Computed values

Formula & Space group & Case & Theory & Remark & Result \\
\hline
Al/Co-terminated CoAl(110) with an adlayer of Cl atoms & - & slab area 0.91 × 10⁻¹⁴ cm² per cell & r2SCAN+rVV10//rev-vdW-DF2 & not checked against measurements; the slab's lower magnetic state isn't used & mean formation energy per adsorbate (1.1 per nm², against Cl2(g)) -2.68 eV; mean formation energy per adsorbate (3.3 per nm², against Cl2(g)) -2.73 eV; mean formation energy per adsorbate (4.4 per nm², against Cl2(g)) -2.77 eV; mean formation energy per adsorbate (6.6 per nm², against Cl2(g)) -2.48 eV; mean formation energy per adsorbate (7.7 per nm², against Cl2(g)) -2.35 eV; mean formation energy per adsorbate (8.8 per nm², against Cl2(g)) -2.29 eV \\
COH(a) → CO(a) + H(a) on RhAl(110)-Al/Rh & - & - & optB88-vdW//rev-vdW-DF2 & the same calculation in rev-vdW-DF2 missed its lab check & activation barrier from the adsorbed reactant 0.85 eV \\
amorphous HfO$_2$ with 6.7×10¹⁴ OH/cm² & - & bis(cyclopentadienyl)dimethylhafnium adsorbed on a full inhibitor layer of acetic acid (bound by AcOH + OH* → C2H3O2* + H2O; 6.7 per nm²), less one molecule per cell,, 1.19 nm² of surface per supercell & transition-state theory on r2SCAN+rVV10 & not checked against measurements; one patch of a glass that a learned potential made; with estimated vibrations & Arrhenius activation energy of molecular desorption (250 °C) 0.62 eV; log10 of the prefactor of molecular desorption in s⁻¹ (250 °C) 17.8; log10 of the rate constant of molecular desorption in s⁻¹ (150 °C) 10.4; log10 of the rate constant of molecular desorption in s⁻¹ (250 °C) 11.8; log10 of the rate constant of molecular desorption in s⁻¹ (350 °C) 12.7 \\
amorphous Al$_2$O$_3$ surface at a coverage of 7.2 F atoms per nm² & - & Cl atom (bonded to B, and to Al of the surface; Cl-B 2.08 Å, Cl-surface Al 2.25 Å) of intact adsorbed BCl3, at a coverage of 0.90/nm² & PBEsol ΔSCF on r2SCAN+rVV10 geometries & its lab check passed, but had no case like this; one small patch, and a learned potential made the glass; the surface is metastable, as it has a lower form; partly dissociated, with a bond stretched by over 18%; at best metastable, as a reacted form is lower; a bond of the surface opens & core-level Cl 2p3/2 binding energy (from the vacuum level of the adsorbate-free surface, calibrated to one measured line) 206.16 eV \\
β-Si3N4 & P63/m & interstitial Ti, net spin 1 μB at charge -1 and 0 μB at charge -2 & r2SCAN + one-dimensional multiphonon theory with HSE06 coupling & one charge is never the lowest (negative U); such values missed their lab check badly, and real capture can be far faster & direct multiphonon capture cross-section at 300 K (electron capture at charge -1) 1.4e-17 cm² \\
amorphous-phase InGaZnO$_4$ & - & Ga atom (bonded to 4 O at 1.85 to 1.86 Å), quenched structure 2, no defects & DFT-r2SCAN & such values missed their lab check; a learned potential made the glass & quadrupole coupling C_Q of ⁷¹Ga 20.7 MHz; field-gradient asymmetry η 0.53 \\
hydrogenated a-SiC containing 42 atom % H (Si$_{40}$C$_{44}$H$_{60}$ supercell) & - & reaction Si-Si + H2O → Si-OH + H-Si of one molecule with one Si-Si bond, at one 2.39 Å bond picked for a low transition state, with the attacked Si bonded to 2 C and 2 Si, and the leaving Si to 1 H, 2 C and 1 Si at angles of 98°, 116° and 116° to the bond & r2SCAN+rVV10 & this method missed its lab check on reaction energies; the glass is a bond-switching model & reaction energy (from the free gas and the empty glass, negative if favourable) -0.83 eV \\
NiCl* -> Ni* + Cl* on Ni/Si-terminated NiSi (111) & - & - & r2SCAN+rVV10//rev-vdW-DF2 & this method puts whole depositions too far uphill & reaction energy (each species adsorbed separately) -0.16 eV \\
film of HfO$_2$ on SiO$_2$-covered Si(110) & - & Si atom (bonded to 3 O at 1.61 to 1.67 Å and 1 Si at 2.31 Å; 1.3 Å from the defect's centre; 1.4 Å into the amorphous SiO2 from the SiO2/HfO2 interface nearest the channel's upper face) at an O vacancy (charge 0; 2.5 Å into the amorphous SiO2 from the Si/SiO2 interface at the channel's upper face) in a stack & PBEsol ΔSCF on HSE06 geometries & atoms' shifts narrowly missed their lab check; one small model of the interface; the frozen core made Si's shifts 12% too large in test molecules & core-level Si 2p binding-energy shift (relative to the same atom without the defect) -0.60 eV; initial-state part of the Si 2p shift (relative to the same atom without the defect) -0.24 eV; final-state (screening) part of the Si 2p shift (relative to the same atom without the defect) -0.36 eV \\
amorphous indium-gallium oxide (1:2 In:Ga) & - & O atom (bonded to 3 Ga at 1.85 to 1.96 Å), quenched structure 1, no defects & DFT-r2SCAN & such values missed their lab check; a learned potential made the glass & quadrupole coupling C_Q of ¹⁷O 3.98 MHz; field-gradient asymmetry η 0.35 \\
low quartz (silica) & - & substitutional P impurity at the O site ($\mathrm{P_{O}}$), net magnetization 1 μB (q = +4), 0 μB (q = +3), metastable geometry for q = +4 & HISS & it has rearranged away from the named sites; one charge is never the lowest (negative U); an unsure charge correction; one vibration describes it poorly; such barriers missed their lab check, and real ones can be far lower & Marcus capture barrier (electron capture at charge +4) 2.40 eV; classical capture barrier from the configuration-coordinate curves (hole capture at charge +3) 0.46 eV; Marcus capture barrier (hole capture at charge +3) 0.16 eV \\
isolated neutral Mg–Ta diatomic system & - & lowest electronic state identified & scalar-relativistic r2SCAN & - & energy of the next electron configuration found above the lowest (2.6 Å apart) 0.17 eV \\
monoclinic ZrO2 & P21/c & 300 K, relaxation-time approximation & r2SCAN + Boltzmann transport (3- and 4-phonon and isotope scattering) & the host's anharmonic force constants fit less well than usual & phonon mean free path (below which 10% of the heat is carried) 2.5 nm; phonon mean free path (below which 50% of the heat is carried) 27 nm; phonon mean free path (below which 90% of the heat is carried) 240 nm \\
bare anatase TiO$_2$(101) slab & - & ordered monolayer of the carboxylic acid C5H10O2 (R-COOH → RCOO* + H*, R = butyl, H* on a surface anion), molecules packed at 2.58 per nm², 1 to a cell & rev-vdW-DF2 & this kind of calculation missed its lab check & monolayer thickness (from the uncoated surface's top atom to the molecules', not counting H) 3.6 Å \\
amorphous gallium-zinc oxide (1:5 Ga:Zn) & - & O atom (neighbours Ga at 1.81 Å (which has 4 O), Zn at 1.93 Å (3 O), Zn at 2.00 Å (5 O); 2.7 Å from the defect) at interstitial H (charge 0; as H on metal; nearest metals Zn at 1.6 Å, Zn at 1.7 Å, Zn at 2.6 Å, Zn at 2.7 Å and Ga at 3.3 Å) & HSE06 on r2SCAN geometries & a learned potential made the glass; the structure isn't a minimum in HSE06; this form is never the stable one in HSE06 & isotropic ¹⁷O hyperfine coupling -14.0 MHz; principal ¹⁷O hyperfine value (smallest in size) 7.1 MHz; principal ¹⁷O hyperfine value (middle in size) 7.3 MHz; principal ¹⁷O hyperfine value (largest in size) -56.5 MHz \\
hydrogen interstitial near the heterointerface of an amorphous ZrO$_2$ film on amorphous Al$_2$O$_3$ & - & on the a-ZrO$_2$ side, 3.3 Å from interface 1, bonds: 1 O at charge +1, 2 Zr at charge -1 & DFT-HSE06 & one site in one model; this method missed its lab check; includes rebonding & mass-weighted displacement ΔQ between the charge states (+1/-1) 8.8 amu^½ Å \\